{"formula": "amorphous In-Zn-O with In:Zn = 1:5", "case": "Zn atom (bonded to 4 O; 2.50 Å from the defect) at an O vacancy (charge +2; the missing O was bonded to 1 In and 3 Zn; nearest metals Zn at 2.2 Å, In at 2.3 Å, Zn at 2.3 Å, Zn at 2.5 Å and Zn at 3.3 Å)", "xc": "DFT-r2SCAN", "remark": "such values missed their lab check; a learned potential made the glass; the sign means little, as η is near 1", "⁶⁷Zn quadrupolar coupling constant C_Q [MHz]": 16.0, "quadrupole asymmetry parameter η": 0.97}
{"formula": "amorphous Ga-Zn-O with Ga:Zn = 1:5", "case": "Zn atom (bonded to 4 O at 1.94 to 2.01 Å) (the lower in coupling of 2 such), pristine, quenched model 5", "xc": "r²SCAN with semicore states", "remark": "such values missed their lab check; a learned potential made the glass", "⁶⁷Zn quadrupolar coupling constant C_Q [MHz]": 7.1}
{"formula": "amorphous 3:2:1 indium-gallium-zinc oxide", "case": "Zn atom (bonded to 4 O; 2.29 Å from the defect) at interstitial H (charge -1; as H on metal; nearest metals In at 1.9 Å, In at 1.9 Å, Zn at 2.3 Å, In at 2.7 Å and Ga at 3.3 Å)", "xc": "HSE06 on r²SCAN geometries", "remark": "such values missed their lab check; a learned potential made the glass; usually not the lowest form at this charge; the sign means little, as η is near 1", "⁶⁷Zn quadrupolar coupling constant C_Q [MHz]": -26.2}
{"formula": "amorphous 2:1:3 indium-gallium-zinc oxide", "case": "Zn atom (bonded to 4 O; 3.84 Å from the defect) at interstitial H (charge -1; as H on metal; nearest metals Zn at 1.7 Å, Ga at 1.8 Å, In at 2.6 Å, Ga at 3.0 Å and Zn at 3.0 Å)", "xc": "HSE06 on r²SCAN geometries", "remark": "such values missed their lab check; a learned potential made the glass; usually not the lowest form at this charge", "⁶⁷Zn quadrupolar coupling constant C_Q [MHz]": 14.3}